Computed values

C2H5 adsorbed on Ru(0001) precovered with 3.1 Me-amd per nm², 1.59 nm² cell, Me-amd: N,N'-dimethylacetamidinate | RPBE//rev-vdW-DF2 (remark: the same calculation in rev-vdW-DF2 missed its lab check on clean surfaces) | formation energy w.r.t. CH₄(g) + H₂(g): 2.91 eV
shorted capacitor of polar (Pca21) Hf0.5Zr0.5O2 (001) on Ti-ended TiN(111) and under Ta-ended TaN(111), 8 cation planes thick, ordered alloy, rock-salt TiN and rock-salt TaN strained to fit the film, abrupt single-domain model, polarization counted from cubic fluorite, polarized away from the top interface, planes counted from the interface that the polarization points away from | r²SCAN+rVV10 (remark: not checked against measurements; an electrode reconstructed; the film became distorted at an interface) | average Bader charge of the cations in cation plane 1: 2.26 e | average Bader charge of the cations in cation plane 2: 2.67 e | average Bader charge of the cations in cation plane 3: 2.67 e | average Bader charge of the cations in cation plane 4: 2.67 e | average Bader charge of the cations in cation plane 5: 2.67 e | average Bader charge of the cations in cation plane 6: 2.64 e
[Rh(CH₃N₅)(OH)(H₂O)₄]²⁺ complex in water, octahedral, singlet, ligand bound by 1 ring N, protonated at ring N; ligand, in any protonation state: 5-aminotetrazolate | ωB97M-V/SMD//B3LYP-D4 with no outer waters | Rh-N(ring) bond order (Wiberg): 0.48 | WBI of the Rh–O(hydroxide) bond: 0.57 | lowest Rh–OH2 Wiberg bond index: 0.26 | max. WBI(Rh–OH2): 0.35
tetragonal Ru₂Al₃ in #139, Os₂Al₃-type, (110)[1-10] shear, other stress components relaxed | DFT-r2SCAN | relative volume change at 18.6% shear strain: 1.1 % | relative volume change at 19.2% shear strain: 1.2 % | relative volume change at 20.1% shear strain: 1.3 % | relative volume change at 21% shear strain: 1.4 %
a-SiO₂ surface, OH coverage 4.1 nm⁻², reaction O-H* + O-NbCl4* → (O)2NbCl3* + HCl (later ligand exchange; following O-H* + NbCl5 → O-NbCl4* + HCl; the grafted Nb is bonded to one O and one OH of the surface), lateral cell area of 1.45 nm² | ωB97M-V//r²SCAN+rVV10 (remark: r2SCAN+rVV10 missed its lab check on barriers; a higher saddle may lie on the way; one patch of a glass that a learned potential made) | activation barrier: 0.64 eV | reverse activation energy from the adsorbed products: 0.25 eV | overall kinetic barrier for reaction and desorption (largest cumulative climb between any state and a later one): 0.78 eV
gaseous SnMeCl, name: chloro(methyl)tin | binary-encounter-Bethe (BEB) theory on G0W0 levels//ωB97X-D3(BJ) (remark: not checked against measurements) | total electron-impact ionization cross section Q_ion(10 eV): 0.256 Å² | total electron-impact ionization cross section Q_ion(12 eV): 0.927 Å² | total electron-impact ionization cross section Q_ion(15 eV): 2.65 Å² | total electron-impact ionization cross section Q_ion(20 eV): 5.59 Å² | total electron-impact ionization cross section Q_ion(30 eV): 9.11 Å² | total electron-impact ionization cross section Q_ion(50 eV): 11.3 Å²
gas-phase reaction AlH(CH₃)F + HF → AlHF₂ + CH₄ | ωB97X-D3(BJ) | r(Al–C) of the reacting bond in the first reactant: 1.94 Å | first-reactant Mayer bond order for the Al–C bond that undergoes reaction: 1.09 | Hirshfeld atomic charge on aluminum in reactant 1: 0.63 e | R_H–F (reacting bond in reactant 2): 0.93 Å | MBO(H–F) for the reacting bond in the second reactant: 0.97
a bilayer of HfSSe (S-Hf-Se from the bottom) in AbC BcA stacking, sites lettered from the bottom, anions in capitals | rev-vdW-DF2 with spin-orbit coupling (remark: not checked against measurements) | Γ-point valence band edge referenced to the upper vacuum level: -5.754 eV | proportion of the valence-band-edge state localised in layer 1 from the bottom: 28 % | proportion of the valence-band-edge state localised in layer 2 from the bottom: 72 % | M-valley conduction band edge E_c relative to the vacuum level on the upper side: -5.327 eV | fraction of the CBM probability density in layer 1 from the bottom: 56 % | fraction of the CBM probability density in layer 2 from the bottom: 44 %
monoclinic ZrO₂, Ba dopant on a Zr site (Ba_Zr), spin-polarized, total moment 2 μB at charge state +2 and 1 μB at charge state +1 | DD-r²SCAN (remark: the same atoms are lower as another defect; the host also self-traps holes; such values missed their lab check) | vertical absorption energy for exciting a valence band electron to the defect at charge +2: 2.45 eV
B4 zinc monoxide, substitutional K on the Zn site, charge 0, spin 1/2, about Cs symmetry, nucleus: Zn with 4 O at 1.94 to 2.07 Å, 2.07 Å from the atom with the most spin | PBEsol on HSE06 geometries (remark: another electronic state than HSE06's; the isotropic part lacks core polarization) | ⁶⁷Zn isotropic hyperfine interaction A_iso: -8.10 MHz | ⁶⁷Zn dipolar hyperfine coupling T (A∥ = a_iso + 2T): 1.90 MHz
In-Ga-Zn oxide (amorphous, 3:2:1 metal atomic ratio), O atom (bonded to 1 In and 2 Ga; 1.73 Å from the defect) at an O vacancy holding one H (charge +1; as H on metal; the missing O was bonded to 1 In and 2 Ga; nearest metals Ga at 1.7 Å, Ga at 2.1 Å, In at 2.5 Å, Ga at 3.0 Å and Zn at 3.6 Å) | LAK on r²SCAN geometries (remark: such values missed their lab check; a learned potential made the glass) | NQCC C_Q for ¹⁷O: 6.44 MHz
wurtzite AlN in #186, Zr dopant on an Al site paired with a Si dopant on an Al site (Zr_Al–Si_Al), charge +1, spin 1/2, about C1 symmetry, nucleus: Al with 4 N at 1.87 to 1.92 Å, 2.99 Å from the atom with the most spin | r²SCAN on HSE06 geometries | quadrupole coupling constant C_Q(²⁷Al): -3.76 MHz | ∫(ρ↑ − ρ↓) dV over the atom's Voronoi cell: 0.013 electrons
Ru monomer at a close-packed step on Au(100) | transition-state theory on RPBE with r²SCAN+rVV10's prefactor (remark: the same calculation in r2SCAN+rVV10 missed its lab check on barriers; the adatom is metastable, as it's lower once it enters or rearranges the surface) | hopping rate per path for step descent at 25 °C: 1.3e-08 s⁻¹ | hopping rate per path for step descent at 100 °C: 0.00017 s⁻¹ | hopping rate per path for step descent at 250 °C: 8.8 s⁻¹ | hopping rate per path for step descent at 400 °C: 3600 s⁻¹
cubic PtAl₂ in #225, vacancy-mediated Ir diffusion, substitutional on the Al site, paired with V_Al | RPBE on r²SCAN geometries (remark: the same calculation in r2SCAN missed its lab check) | Q at fixed vacancy concentration: 1.11 eV
cyclo[C(CH)CHCHCHCH]* → CHCHCHCHCCH* on Ir(100) | harmonic transition-state theory on r²SCAN+rVV10//rev-vdW-DF2 (remark: the same calculation in rev-vdW-DF2 missed its lab check on barriers) | log10(k_1/s⁻¹), forward step, T = 200 °C: 5.0 | log10(k_1/s⁻¹), forward step, T = 300 °C: 6.5 | log10(k_1/s⁻¹), forward step, T = 400 °C: 7.5 | log10 of the reverse rate coefficient in s⁻¹ at 300 °C: 2.2
monoclinic BiSbTe₃ in #10, vanadium dopant on a Bi site, ordered alloy | DD-RSH-CAM (remark: a further charge may be stable; this method missed its lab check) | highest stable charge state: 0.00 e | lowest value of q among the stable charge states: -1 e